DFT results

[DFT (PBEsol)] FeCoSb4(110) surface [P2/m], 11.2 Å film: vacuum work function = 4.6 eV
[r²SCAN+SOC] ZrTi2C3 [I4/mmm], point defect Si_C (next to 2 Ti and 4 Zr), 1 in 15: density of states within about 0.4 eV of the Fermi energy = 0.154 states/eV per atom